DFT results

Within r²SCAN+rVV10, triclinic Cs3IO(IO3)2 (space group No. 1) is found to have an enthalpy of formation of -1.07 eV/atom.

Within HSE06, orthorhombic KCoF4 (space group No. 63) is found to have an enthalpy of formation of -2.56 eV/atom.

tetragonal AgFeBr4 (space group No. 112) was studied in r²SCAN+U, where its enthalpy of formation equals -0.59 eV/atom.

Ti4SiTe2 (space group I4/mcm) was studied in PBE, where its enthalpy of formation equals -0.72 eV/atom.

trigonal Cs2LiGaF6 (space group No. 164) was studied in PBE0, where its enthalpy of formation equals -2.96 eV/atom.

Within HSE06, Ba4Zr3TiO12 (space group P4/mmm) is found to have an enthalpy of formation of -3.36 eV/atom.

Within r²SCAN+U, triclinic Li3Fe6O10 (space group No. 1) is found to have an enthalpy of formation of -1.78 eV/atom.

Within r²SCAN+U, rhombohedral BiCr2AsO6 (space group No. 146) is found to have an enthalpy of formation of -1.88 eV/atom.

Within r2SCAN, MoGeSb (space group Pmmn) is found to have an enthalpy of formation of 0.03 eV/atom.

Within r²SCAN+U, tetragonal Be2CrO3 (space group No. 131) is found to have an enthalpy of formation of -2.62 eV/atom.

Tl2CuAuTe2 (space group Pmn21) was studied in r²SCAN+rVV10, where its enthalpy of formation equals -0.18 eV/atom.

Within r2SCAN, rhombohedral K3Mo2Cl9 (space group No. 146) is found to have an enthalpy of formation of -1.69 eV/atom.